Computed values

removal of one hydrogen atom from an isolated CH<sub>2</sub>FCH<sub>2</sub> molecule to leave CH<sub>2</sub>FCH, parent molecule: 2-fluoroethyl radical
functional: PBE0-D3(BJ)//ωB97X-D3(BJ)
remark: not checked against measurements; a ground state's spin is unsure
0 K bond dissociation energy: 4.54 eV

gas-phase dissociation HfMeCl2 → HfCl2 + CH3
functional: r²SCAN-D4//ωB97X-D3(BJ)
remark: not checked against measurements
0 K bond dissociation energy: 3.19 eV

gas-phase dissociation SnMe2Br2 → SnMeBr2 + CH3
functional: r²SCAN-D4//ωB97X-D3(BJ)
remark: not checked against measurements
0 K bond dissociation energy: 2.54 eV

gas-phase dissociation MoCpF → MoF + Cp
functional: r²SCAN-D4//ωB97X-D3(BJ)
remark: not checked against measurements
0 K bond dissociation energy: 3.75 eV

gas-phase diatomic TaO dissociating to Ta + O
functional: B2GP-PLYP-D3(BJ)//ωB97X-D3(BJ)
remark: not checked against measurements; includes a large, rough spin-orbit shift; an atom's spin-orbit lowering may be too small
0 K bond dissociation energy: 8.05 eV

gas-phase dissociation In(tBu)2 → In(tBu) + tBu
functional: ωB97M-V//ωB97X-D3(BJ)
remark: not checked against measurements
0 K bond dissociation energy: 0.72 eV

unimolecular gas-phase decomposition of Al(SiH<sub>3</sub>)Cl to AlCl + SiH<sub>3</sub>
functional: PBE0-D3(BJ)//ωB97X-D3(BJ)
remark: not checked against measurements
0 K bond dissociation energy: 1.16 eV

gas-phase dissociation TiCpH3 → TiCpH2 + H
functional: CCSD(T)//ωB97X-D3(BJ)
remark: not checked against measurements; some of this molecule's thresholds have a large triples correction
0 K bond dissociation energy: 2.48 eV